Q: What does harmonic transition-state theory on RPBE//rev-vdW-DF2 give for SiCl2I2* → SiClI2* + Cl* on the Si-terminated NbSi2(10-12) surface (remark: only an estimate, as no saddle converged)?
A: The log10 of the reverse reaction rate per site in s⁻¹ at unit coverages and 300 °C is 0.6 and the log10 of the reactive uptake coefficient per gas-surface collision at T = 300 °C is -10.6.

Q: What does harmonic transition-state theory on r2SCAN+rVV10//rev-vdW-DF2 give for the conversion of H2O* + Cl* into HCl* + OH* on the Si-terminated PtSi(011) slab (bulk cell with b < a < c) (remark: the same calculation in rev-vdW-DF2 missed its lab check on barriers)?
A: The log10 of the reverse reaction rate per site in s⁻¹ at unit coverages and 300 °C is 11.9.

Q: What does harmonic transition-state theory on r2SCAN+rVV10//rev-vdW-DF2 give for SiI2N(CH3)2* → SiIN(CH3)2* + I* on the Si-terminated TaSi2(10-12) surface (remark: the same calculation in rev-vdW-DF2 missed its lab check on barriers; the surface itself rearranges)?
A: The log10 of the reverse reaction rate per site in s⁻¹ at unit coverages and 300 °C is 2.5.

Q: What does harmonic transition-state theory on optB88-vdW//rev-vdW-DF2 give for decomposition of O2* to 2 O* on Si-terminated Mo3Si(110) (remark: the same calculation in rev-vdW-DF2 missed its lab check on barriers; a lower minimum than the products' lies just after the saddle; it probably has a faster way to split)?
A: The log10 of the reverse reaction rate per site in s⁻¹ at unit coverages and 300 °C is -19.0.

Q: What does harmonic transition-state theory on RPBE//rev-vdW-DF2 give for the reaction Ti(cyclo[CCHCHCHCH])Cl3* → TiCl3* + cyclo[CCHCHCHCH]* on Si-terminated C54-TiSi2(111) (remark: the surface itself rearranges)?
A: The log10 of the reverse reaction rate per site in s⁻¹ at unit coverages and 300 °C is 5.7.

Task: estimate the harmonic transition-state theory on r2SCAN+rVV10//rev-vdW-DF2 result for the reaction SiClOC(CH3)(CHC(CH3)(O))* → acac* + SiCl* on Sc/Si-terminated ScSi(010) (axes c < a < b) (acac: acetylacetonate) (remark: the same calculation in rev-vdW-DF2 missed its lab check on barriers; the program warned about an electronic state; a bond is so stretched that an adsorbate may be little more than its pieces; the path may rise further; only an estimate, as no saddle converged; further bonds break past the saddle).
Answer: log10 of the reverse reaction rate per site in s⁻¹ at unit coverages and 300 °C 6.3

Q: What does harmonic transition-state theory on optB88-vdW//rev-vdW-DF2 give for the reaction Rh(EtCp)(CO)2* → Rh(cyclo[C(CHCH3)CHCHCHCH])(CO)2* + H* on Rh(111) (remark: the same calculation in rev-vdW-DF2 missed its lab check on barriers; a ligand is bound by another atom than usual; it probably has a faster way to split)?
A: The log10 of the reverse reaction rate per site in s⁻¹ at unit coverages and 300 °C is 3.8.

Q: What does harmonic transition-state theory on RPBE//rev-vdW-DF2 give for SiClCH3(a) → CH3(a) + SiCl(a) at the Si-terminated MoSi2(112) surface, tetragonal polymorph (remark: the surface itself rearranges)?
A: The log10 of the reverse reaction rate per site in s⁻¹ at unit coverages and 300 °C is -1.0.

Task: estimate the harmonic transition-state theory on r2SCAN+rVV10//rev-vdW-DF2 result for the surface reaction CCHCHCHCCC_ads → CCHCHCHC_ads + C2_ads at the Al/Co-terminated (110) surface of CoAl (remark: the same calculation in rev-vdW-DF2 missed its lab check on barriers; the energy of spin polarization is rev-vdW-DF2's; the program warned about an electronic state; the slab's lower magnetic state isn't used).
Answer: log10 of the reverse reaction rate per site in s⁻¹ at unit coverages and 300 °C 4.0

Q: What does harmonic transition-state theory on optB88-vdW//rev-vdW-DF2 give for the reaction Al(CH3)3Cl* + Cu* → Al(CH3)2Cl* + Cu(CH3)* on Cu(111) (remark: the same calculation in rev-vdW-DF2 missed its lab check on barriers; the saddle is only one stage's, and another may be higher; a lower minimum than the products' lies just after the saddle; DFT didn't follow the whole path)?
A: The log10 of the reverse reaction rate per site in s⁻¹ at unit coverages and 300 °C is 7.5.

Task: estimate the harmonic transition-state theory on RPBE//rev-vdW-DF2 result for the reaction cyclo[CCCHCHCH]* → CCHCHCHC* on Mo(110) precovered with 10.7 O per nm² (slab cell with a surface area of 1.12 nm²) (remark: the layer rearranges into a higher form than its reference, and a lower one may exist; the layer has a lower arrangement that the search missed; the barrier may be far too high, as the path may not begin at the reactant's lowest pose).
Answer: log10 kr (s⁻¹) for the reverse reaction at 300 °C 5.0

Task: estimate the harmonic transition-state theory on r2SCAN+rVV10//rev-vdW-DF2 result for the reaction Al(C2H5)3Cl* + RuCl(CO)3* → Al(C2H5)2Cl* + Ru(C2H5)Cl(CO)3* on the Al-terminated RuAl(100) surface (remark: the same calculation in rev-vdW-DF2 missed its lab check on barriers; the barrier may be too low, as DFT didn't follow the whole path; the barrier may be far too high, as the path may not begin at the reactant's lowest pose; an earlier saddle may be higher).
Answer: log10 of the reverse reaction rate per site in s⁻¹ at unit coverages and 300 °C -5.1